DFT results

Formula & Case & Functional & Remark & Ga 2p core-level binding energy shift relative to the Ga average in the defect-free film [eV] \\
\hline
amorphous InGaO_x (In/Ga = 1/5) & Ga atom (neighbours O at 1.87, 1.90, 1.96 and 1.98 Å; H at 1.61 Å; nearest metal Ga at 2.75 Å; 1.61 Å from the defect) at an O vacancy with two H 3.9 and 4.1 Å away (charge 0; as two H on metals; the missing O was bonded to 3 Ga; the metals nearest to the vacant site are Ga at 2.1 Å, Ga at 2.1 Å, Ga at 2.8 Å, Ga at 2.9 Å and Ga at 2.9 Å) & LAK ΔSCF on r2SCAN geometries & not checked against measurements; a learned potential made the glass; includes a lasting rearrangement of the glass & -0.67 \\